DFT results

reaction Ru(CH2CHCH2)2(cod)* + O* → Ru(CH2CHCH2)(cod)* + CH2CHCH2O* on Ru(0001) precovered with 7.5 O per nm², 1.59 nm² cell, cod: 1,5-cyclooctadiene by r2SCAN+rVV10//rev-vdW-DF2 (remark: the same calculation in rev-vdW-DF2 missed its lab check on clean surfaces' barriers; the barrier may be too high, as the path starts above the reactants' lowest state; only an estimate, as no saddle converged; the clean surface's cell may differ in width; the clean surface's value is doubtful) => change in transition-state energy from the clean surface, with both energies relative to the gas 1.20 eV
the reaction CH3CH(CH3)OH* → CH3C(CH3)OH* + H* on Mo(110) precovered with 1.7 C6H6 per nm², 1.75 nm² cell by r2SCAN+rVV10//rev-vdW-DF2 (remark: the same calculation in rev-vdW-DF2 missed its lab check on clean surfaces' barriers; the clean surface's cell may differ in width) => change in transition-state energy from the clean surface, with both energies relative to the gas 0.31 eV